CaGa2O4 (P2_1/c) by r2SCAN → magnetization M 0.00 Bohr magnetons per atom
NaHf4S7 (R3m) by r²SCAN+rVV10 → magnetization M 0.00 Bohr magnetons per atom
ZnAl2Te4 (I-4) by r2SCAN → magnetization M 0.00 Bohr magnetons per atom
Hf2As3 (P4/nmm) by r2SCAN → magnetization M 0.00 Bohr magnetons per atom
Y2O3 (R-3) by HSE06 → magnetization M 0.00 Bohr magnetons per atom
KTaO2 (R3m) by r2SCAN → magnetization M 0.00 Bohr magnetons per atom
Hf8Ti3Ta5Al12 (Cmm2) by r2SCAN → magnetization M 0.00 Bohr magnetons per atom
LiCuMo2N4 (R3m) by r²SCAN+rVV10 (remark: the magnetic order is undecided) → magnetization M 0.00 Bohr magnetons per atom